At the DD-RSH-CAM level, LiPO3 (space group C2221) shows a calculated DD-RSH-CAM E_g(min. direct) − E_g(fundamental) of 0.02 eV.